Simulation summary

| Formula | Case | Method | Remark | Result |
|---|---|---|---|---|
| α-cristobalite SiO2(101) with 4.9 single silanols per nm² | etch step (*O)2SiF2 + CH3F(g) → (*O)SiF3 + *OCH3 (CH3F breaking the Si-O back bond; once the site has reacted with 1 HF), 1.63 nm² cell | r²SCAN+rVV10 | charges from the smooth valence density | net Bader charge on the atoms originating from the gas at the transition state -0.10 e; Bader charge summed over all atoms from the incoming gas in the adsorbed-product configuration -0.23 e |
| β-Si3N4(0001) with a mixed termination of 6.0 NH and 6.0 F per nm² | etch step (*N)2(*NH)SiF + CH3F(g) → (*N)2SiF2 + *NH(CH3) (CH3F breaking the Si-N back bond (to *NH)), in-plane cell area of 1.50 nm² | r²SCAN+rVV10 | charges from the smooth valence density | Bader charge summed over all atoms from the incoming gas in the adsorbed-product configuration -0.42 e |